Calculated properties

1. Li3YF6 in Pmn21, No. 31: r2SCAN, at 0 K, by one route Ps 53.0 μC cm⁻²
2. CsBi2ClF6 in R-3m, No. 166: r2SCAN+rVV10 computed direct gap Eg^dir 4.48 eV